SrRh2Al2 [P4/nmm], (100) surface, 4.3 Å film | r²SCAN | surface energy σ: 1.20 J m⁻²